Zr4MnRu3 in P4/mmm
functional: r2SCAN + SOC
magnetic anisotropy constant: -0.19 MJ/m³
magnetic anisotropy energy: -0.16 meV per magnetic atom

monoclinic Ni3Cu4Zn in C2/m
functional: r2SCAN + SOC
magnetic anisotropy constant: 0.023 MJ/m³
magnetic anisotropy energy: 0.0064 meV per magnetic atom